formula	symmetry	theory	lattice parameter along the a axis [Å]	b [Å]	c lattice constant [Å]	crystallographic density Dx [g/cm^3]	average nearest-neighbor distance ⟨dNN⟩ [Å]	smallest first-neighbour distance of tungsten [Å]
ordered WS1.5Te0.5	Imm2, no. 44	PBE+D3(BJ)	3.234	25.82	5.559	8.462	2.458	2.393